DFT results

PBEsol + spin-orbit coupling run on Hf3Cu4Ge2 (P-62m, #189) finished: ħΩ_p = 2.3 eV, Fermi velocity v_F (rms) = 0.28 ×10⁶ m/s, logarithmic average phonon frequency ω_log = 14 meV, Allen–Dynes root-mean-square phonon frequency ω_2 = 17 meV, product λ⟨ω²⟩ of electron-phonon coupling strength and mean-square phonon energy = 86 meV², phonon energy at 50% of the integrated e-ph coupling strength λ = 15 meV
r2SCAN run on TaFeP (Pnma, #62) finished: plasma energy ħω_p along a = 1.6 eV, plasma frequency along the b axis = 2.1 eV, plasma energy along the c axis = 1.9 eV
PBEsol run on CuCr2Te4 (Fd-3m) finished: plasma frequency of the majority-spin carriers = 1.4 eV, majority-spin density of states at the Fermi level = 0.37 per eV per atom, λ_ep for majority-spin carriers = 0.64, λ_tr (majority spin) = 0.66, plasma frequency of the minority-spin carriers = 1.5 eV, density of states at the Fermi energy in the minority spin channel = 0.084 per eV per atom
r2SCAN run on MoAlB MAB phase finished: ħΩ_p = 3.1 eV, Fermi velocity v_F (rms) = 0.44 ×10⁶ m/s, N(E_F) for both spins = 0.23 per eV per atom, electron-phonon coupling parameter λ_ep = 0.22, λ_tr = 0.23, phonon energy ħω where cumulative λ_tr(ω) reaches λ_tr/2 = 30 meV
r2SCAN run on C14 LuMg2 (P6_3/mmc, #194) finished: ħΩ_p = 4.0 eV, Fermi velocity v_F (rms) = 0.43 ×10⁶ m/s, logarithmic average phonon frequency ω_log = 12 meV, Allen–Dynes root-mean-square phonon frequency ω_2 = 17 meV, product λ⟨ω²⟩ of electron-phonon coupling strength and mean-square phonon energy = 93 meV², phonon energy at 50% of the integrated e-ph coupling strength λ = 9.0 meV
PBEsol + spin-orbit coupling run on D023 HfAl3 finished: ħΩ_p = 4.5 eV, Fermi velocity v_F (rms) = 0.67 ×10⁶ m/s, N(E_F) for both spins = 0.29 per eV per atom, electron-phonon coupling parameter λ_ep = 0.22, λ_tr = 0.22, phonon energy ħω where cumulative λ_tr(ω) reaches λ_tr/2 = 24 meV
r2SCAN run on CaRu2Ge2 (I4/mmm, #139) finished: ħΩ_p = 3.0 eV, Fermi velocity v_F (rms) = 0.43 ×10⁶ m/s, N(E_F) for both spins = 0.33 per eV per atom, electron-phonon coupling parameter λ_ep = 0.20, λ_tr = 0.20, phonon energy ħω where cumulative λ_tr(ω) reaches λ_tr/2 = 16 meV
r2SCAN run on TiW3 (P4/mmm) finished: plasma energy ħω_p along a = 7.2 eV, plasma energy along the c axis = 7.2 eV
PBEsol run on EuAu2Ge2 (I4/mmm, #139) finished: plasma frequency per spin channel = 3.1 eV, Fermi-level DOS for each spin direction = 0.25 per eV per atom, EPC constant λ (each spin) = 0.41, transport e-ph coupling strength for each spin direction = 0.44
r2SCAN run on Cu6Zn (R-3, #148) finished: ħΩ_p = 9.2 eV, Fermi velocity v_F (rms) = 1.17 ×10⁶ m/s, N(E_F) for both spins = 0.28 per eV per atom, electron-phonon coupling parameter λ_ep = 0.16, λ_tr = 0.18, phonon energy ħω where cumulative λ_tr(ω) reaches λ_tr/2 = 17 meV
r2SCAN run on BaGe6 (Cmcm) finished: ħΩ_p = 4.5 eV, Fermi velocity v_F (rms) = 0.71 ×10⁶ m/s, N(E_F) for both spins = 0.35 per eV per atom, electron-phonon coupling parameter λ_ep = 0.66, λ_tr = 0.73, phonon energy ħω where cumulative λ_tr(ω) reaches λ_tr/2 = 9.6 meV
r2SCAN run on ScNi4As2 (P4_2/mnm, #136) finished: ħΩ_p = 2.9 eV, Fermi velocity v_F (rms) = 0.29 ×10⁶ m/s, logarithmic average phonon frequency ω_log = 17 meV, Allen–Dynes root-mean-square phonon frequency ω_2 = 20 meV, product λ⟨ω²⟩ of electron-phonon coupling strength and mean-square phonon energy = 100 meV², phonon energy at 50% of the integrated e-ph coupling strength λ = 18 meV